At the LAK on r2SCAN geometries level, Ce-substituted rutile GeO2 (P42/mnm) ([Ce] = 1.5×10²¹ cm⁻³, 4.17% of Ge sites) (periodic charge-neutral dopants, lattice of the undoped crystal from r2SCAN, site point group mmm, no spin-orbit coupling) (remark: not checked against measurements; another form is close in energy, and other methods may prefer it) shows a mean energy of the Ce f level in the conduction band (above the valence band edge) of 3.59 eV, a bottom of the Ce f level in the conduction band (above the valence band edge) of 3.41 eV, a top of the Ce f level in the conduction band (above the valence band edge) of 3.72 eV, a filling of the Ce f level in the conduction band of 0.0 % and a share on Ce of the Ce f level in the conduction band of 89 %.